Task: estimate the DFT-PBEsol result for a neutral Ni vacancy (V_Ni) in Pd3NiSe4 [No. 84] (32 atoms per supercell) (remark: doubtful: the average over energy may be far from the value at the Fermi level itself, and can even change the other way).
Answer: N(E) within ~0.4 eV of EF 0.428 states/eV per atom